{"formula": "Ba2YGaTe5", "sg": "Cmc21", "xc": "revTPSS", "formation energy [eV atom⁻¹]": -1.4}
{"formula": "GaCl₃", "sg": "C2/m, monoclinic", "xc": "BEEF-vdW", "unit cell dimension a [Å]": 12.156, "b [Å]": 7.364, "c-axis lattice parameter [Å]": 7.200, "angle β between lattice vectors a and c [deg]": 124.87}
{"formula": "ThOSe", "sg": "P4/nmm, tetragonal", "xc": "r²SCANh", "unit cell dimension a [Å]": 4.032, "c-axis lattice parameter [Å]": 7.061, "experimental value": "a = 4.038, c = 7.019 Å (PbFCl type, X-ray diffraction)"}
{"formula": "skutterudite IrAs₃", "xc": "r²SCAN+rVV10", "unit cell dimension a [Å]": 8.490, "experimental value": "a = 8.469 Å (skutterudite, 298 K)"}